DFT results

Calculations on the (331) surface plane of half-Heusler LiGaSn (F-43m, #216) with DFT (r2SCAN) (remark: perhaps lowered by a distortion) yield a surface energy of 0.6 J/m².